DFT results

- As4HgMgSi2 (space group I-4), Sc_Si: r2SCAN, against HSE06's band edges defect's donor level, below the conduction-band bottom 1.37 eV, defect's acceptor level, above the valence-band top 0.11 eV, defect's deepest level, from the nearer band edge 0.11 eV
- Ga2Rh5Y3 (space group P4/mbm): DFT-r2SCAN density 8.58 g/cm³, energy above competing phases 31 meV/atom, cohesive energy 5.39 eV/atom, states at Fermi level 0.46 per eV per atom
- AcInNi(100) (space group C2/m): RPBE adsorption energy of H by RPBE -0.15 eV, adsorption energy of CO by RPBE -0.37 eV, adsorption energy of H less that of CO by RPBE 0.22 eV
- wurtzite BP (space group P63mc), face: (1 1 0): a search for surface states (r2SCAN) calculated part of the gap that surface states fill 0.57 eV, calculated reach of filled surface states into the gap 0.00 eV, calculated reach of empty surface states into the gap 0.57 eV
- Pb2HgO2I2 (space group C2/m): DFT-HSE06 calculated band gap 2.66 eV
- Al2CaS4 (space group P-3m1): r2SCAN+rVV10 exfoliation energy 15.1 meV/Å², exfoliation energy without the dispersion term 3.19 meV/Å²
- ZnC4H2O4·2H2O(11-2) (space group Cc): r2SCAN+rVV10 (remark: perhaps lowered by a distortion) surface energy 0.42 J/m2
- BiFeO6SrTi (space group R3), neutral V_Ti, Ti-rich: r2SCAN+U formation energy 12.59 eV